{"formula": "tetragonal TiTaC2", "sg": "P4/mmm, tetragonal", "case": "(110) surface, 6.6-Å-thick slab", "xc": "DFT (r2SCAN)", "calculated E_g [eV]": 0.00}
{"formula": "tetragonal Sr2SeS", "sg": "P4/mmm, tetragonal", "case": "(110) surface, 6.2-Å-thick slab", "xc": "HSE06@PBE", "calculated E_g [eV]": 3.68}